a-SiO2 with a surface OH coverage of 4.1 per nm², reaction Mo(CO)6 → Mo(CO)5* + CO at a full inhibitor layer of 1,2,4-triazole (bound by triazole + OH* → C2H2N3* + H2O; 3.4 per nm²), less one molecule per cell,, 1.45 nm² supercell, gas pressure 10 Pa | transition-state theory on rev-vdW-DF2//r2SCAN+rVV10 (remark: not checked against measurements; one patch of a glass that a learned potential made; the slab has a lower form; with estimated vibrations) | log10 of the rate constant of the reaction from the adsorbed state in s⁻¹ (250 °C) -4.5